Calculated properties

1. monoclinic HfZrTiPd4As4 (space group Pm): r2SCAN average volume of hafnium atoms by Bader partitioning 13.8 Å^3, average volume of zirconium atoms by Bader partitioning 13.7 Å^3, average volume of titanium atoms by Bader partitioning 10.7 Å^3, average volume of palladium atoms by Bader partitioning 18.1 Å^3, average volume of arsenic atoms by Bader partitioning 20.7 Å^3
2. monoclinic Ca3Pu2TaN6 (space group C2/m): r2SCAN distance between the nearest tantalum and nitrogen atoms 2.16 angstrom, distance between the nearest plutonium and nitrogen atoms 2.37 angstrom, distance between the nearest calcium and nitrogen atoms 2.44 angstrom
3. orthorhombic ScRh3Si2 (space group Imma): r2SCAN enthalpy of formation -1.0 eV atom⁻¹
4. trigonal SrAlOsO6 (space group P312): r2SCAN n(Al 3p) per atom summed over filled states 0.6, occupied Al 3p band center relative to the valence band maximum -5.28 eV, n(Os 5d) per atom summed over filled states 4.8, occupied Os 5d band center relative to the valence band maximum -6.31 eV, n(O 2p) per atom summed over filled states 4.9, occupied O 2p band center relative to the valence band maximum -3.73 eV
5. tetragonal SrHfRh (space group P4/nmm): r2SCAN enthalpy of formation -0.5 eV atom⁻¹
6. YPtIn6 (space group P4/mmm): r2SCAN C11 101 GPa, C12 45.8 GPa, C13 57.7 GPa, C33 95.7 GPa, C44 16.1 GPa, C66 24.1 GPa
7. rhombohedral RbOsF6 (space group R-3): r2SCAN shifted to the HSE06 gap direct absorption onset at α = 1 μm⁻¹ 3.83 eV, computed optical absorption onset relative to Eg 0.00 eV, direct absorption onset at α = 10 μm⁻¹ 3.86 eV, optical absorption coefficient for vertical transitions at a wavelength of 589 nm 0.00 per μm, photovoltaic efficiency limit of a 0.5 μm film from direct optical transitions 0.2 %
8. Sr2Pb2CuFeO6 (space group Pmc21): r2SCAN mean Fe spin magnetic moment including the spin polarization it induces 4.74 μB
9. cubic CaPt4In (space group F-43m): r2SCAN average volume of calcium atoms by Bader partitioning 12.2 Å^3, average volume of platinum atoms by Bader partitioning 19.7 Å^3, average volume of indium atoms by Bader partitioning 18.4 Å^3
10. hexagonal FeAu5 (space group P-62m): r2SCAN average volume of iron atoms by Bader partitioning 11.4 Å^3, average volume of gold atoms by Bader partitioning 18.0 Å^3
11. Zr2Co5B4 (space group Fmmm): r2SCAN reflectivity at 450 nm 49 %, reflectivity at 550 nm 51 %, reflectivity at 633 nm 56 %, reflectivity at 650 nm 57 %
12. monoclinic Cs2PdH4F10 (space group P21/c): r2SCAN with spin–orbit coupling magnitude of the valence-band spin splitting 0.00 meV, spin-splitting coefficient αVB 0.00 eV Å, spin splitting of the conduction band 0.00 meV, conduction band spin splitting parameter αc 0.00 eV Å
13. rhombohedral Y2CoOs3 (space group R-3m): r2SCAN dNN(Os–Os) 2.63 angstrom, distance between the nearest cobalt and osmium atoms 2.65 angstrom, distance between the nearest yttrium and osmium atoms 3.09 angstrom
14. tetragonal La2Ni3IrSn4 (space group P-4m2): r2SCAN distance between the nearest nickel and tin atoms 2.52 angstrom, distance between the nearest iridium and tin atoms 2.63 angstrom, distance between the nearest lanthanum and tin atoms 3.36 angstrom
15. monoclinic BaSnO3 (space group C2/c): r2SCAN average volume of barium atoms by Bader partitioning 25.1 Å^3, average volume of tin atoms by Bader partitioning 10.8 Å^3, average volume of oxygen atoms by Bader partitioning 15.8 Å^3
16. Ca6Al2Sb (space group Immm): r2SCAN plasma energy 1.79 eV, rms Fermi velocity ⟨v_F²⟩^(1/2) 2.57 ×10⁵ m/s, λ × ρ0 44.3 ×10⁻¹⁶ Ω m², lowest Drude plasma frequency 1.42 eV, highest plasma frequency ωp in any direction 2.13 eV, resistivity × MFP along the best axis 35.7 ×10⁻¹⁶ Ω m²
17. orthorhombic BaCoUS3 (space group Cmcm): r2SCAN EFG tensor eigenvalue Vzz for Ba -3.99 ×10²¹ V/m², Ba-site field-gradient asymmetry parameter 0.18, modulus of the barium nuclear quadrupole coupling e²Qq/h 22.8 MHz, maximum barium nuclear quadrupole resonance (NQR) frequency 11.4 MHz, EFG tensor eigenvalue Vzz for Co 5.53 ×10²¹ V/m², Co-site field-gradient asymmetry parameter 0.39
18. tetragonal Cu4FeS4 (space group I-42m): r2SCAN enthalpy of formation -0.4 eV atom⁻¹
19. monoclinic C12H16CdK2N12O16 (space group C2/m): r2SCAN+rVV10 hole effective mass at 11° from the normal to the bc plane 9.0 m_0, hole effective mass along the b axis 45 m_0, hole effective mass at 11° from the c axis 47 m_0
20. rhombohedral Ce2Co15Al2 (space group R-3m): r2SCAN shear elastic modulus 51.6 GPa, elastic modulus (E) 139 GPa, lateral contraction ratio ν 0.35, calculated density 8.19 g/cm³, bulk modulus 153 GPa, AU 0.91
21. orthorhombic AlGe (space group Imm2): r2SCAN C44 58.0 GPa, C55 45.9 GPa, C66 10.0 GPa
22. Mn5FeGe3 (space group P63/mcm): r2SCAN enthalpy of formation -0.1 eV atom⁻¹
23. monoclinic TiTa2Se4 (space group C2/m): r2SCAN magnetisation μ0M 0.11 T, Fermi-level spin polarization 36 %
24. trigonal BaSrPt (space group P3m1): r2SCAN+rVV10 real part of the dielectric function at 633 nm -3.3, ε″(633 nm) 7.0